Simulation summary

Formula, Case, Theory, Remark, Initial-state O 1s binding-energy shift (relative to its element's mean in the defect-free film) [eV], Initial-state O 1s binding-energy shift (relative to the same atom without the defect) [eV]
amorphous In-Ga-O with In:Ga = 1:2, "O atom (bonded to 2 In and 1 Ga; 3.02 Å from the defect) at an O vacancy holding one H (charge +1; as H on metal; the missing O was bonded to 3 Ga; nearest metals Ga at 1.9 Å, Ga at 1.9 Å, Ga at 2.6 Å, In at 3.2 Å and Ga at 3.3 Å)", r2SCAN, "not checked against measurements; a learned potential made the glass; without the cell's charged background, about 0.2 eV higher per unit of positive charge; with the core hole its sign may differ", -0.37, 0.22